{"compound": "LuPaO4", "space_group": "P4/mmm", "method": "r²SCAN", "average volume per atom [Å³ per atom]": 12.6}
{"compound": "ThB", "space_group": "Fm-3m", "method": "r²SCAN+rVV10", "ΔH_f [eV atom⁻¹]": 0.05}
{"compound": "La2HfSe5", "space_group": "Pbam", "method": "HSE", "calculated E_g^dir [eV]": 0.53}
{"compound": "RuAl3Si2", "space_group": "I4cm", "method": "r²SCAN", "average volume per atom [Å³ per atom]": 15.5}